DFT results

Q: What does DFT (r2SCAN) give for NiKF5 (space group Pna2_1)?
A: The computed bandgap is 1.7 eV.

Task: estimate the DFT (r2SCAN) result for HfNb2CN2 (space group P-3m1).
Answer: shear modulus μ 170 GPa and E-modulus 423 GPa

Task: estimate the DFT (r2SCAN) result for Mg19Zn8N18 (space group I4/mmm).
Answer: total magnetic moment per atom 0.0 μB/atom

Task: estimate the DFT (r2SCAN) result for a (111)-oriented TcW surface (space group P4_2/mmc).
Answer: workfunction 4.3 eV

Task: estimate the hybrid DFT (HSE06) result for Sc2CO (space group R-3m).
Answer: electron Fermi-surface complexity factor calculated with the HSE06 hybrid functional 4.9, HSE06 electron effective mass along the lightest direction 0.23 m_e, m_e* (HSE06, heaviest direction) 0.30 m_e, assured electron Fermi-surface complexity factor N_v*K* at the HSE06 level 4.9, assured conduction-band density of states effective mass at the HSE06 level 0.73 m_e and minimum vertical separation between the two lowest conduction bands near the CBM (HSE06, up to 5 eV) 4.51 eV

Task: estimate the DFT (PBEsol) result for TaHf2GaO8 (space group I-42m).
Answer: formation energy per atom -3.0 eV per atom

Q: What does r2SCAN+rVV10 give for tetragonal TlInTe2 (space group I4/mcm)?
A: The D_calc is 7.27 g cm⁻³, the energy relative to the most stable decomposition products is -78 meV per atom and the cohesive energy E_c is 2.98 eV per atom.

Q: What does DFT (r2SCAN) give for SnTiF6 (space group R-3) (remark: without LO-TO splitting)?
A: The ω_max(Γ) is 594 cm^-1.

Q: What does DFT (r2SCAN) give for LiSiB (space group P6_3mc)?
A: The bulk modulus K is 119 GPa.

Task: estimate the Boltzmann equation in PET-MAD, on a structure that the potential relaxed and DFT didn't result for Ta2Be2Mg2O9 (space group P-3c1) (temperature: 300).
Answer: directionally averaged lattice contribution to the thermal conductivity at 300 K (MLFF + BTE) 5.12 W/m-K, mean phonon thermal conductivity κ_ph at 300 K for isotopically pure material (Boltzmann transport, machine-learned force field) 5.27 W/m-K, mode-averaged relative phonon linewidth ⟨Γ/ω⟩ (MLFF + BTE, 300 K) 1.88 %, proportion of lattice thermal conductivity due to interband phonon tunnelling at 300 K (Boltzmann transport, machine-learned interatomic potential) 11.84 %, four-phonon scattering fraction for heat-carrying phonons at 300 K (BTE, MLIP) 7.3 % and κ-weighted median phonon MFP (MLIP, BTE, 300 K) 26.6 nm

Task: estimate the hybrid DFT (HSE06) result for Cr2Sr3O5 (space group Immm).
Answer: computed direct gap E_g^dir 2.25 eV

Task: estimate the hybrid DFT (HSE06) result for Cd2SeS (space group R3m) (temperature: 300).
Answer: component of the lattice thermal conductivity tensor along c at 300 K (DFT-HSE06, BTE) 10.59 W/m-K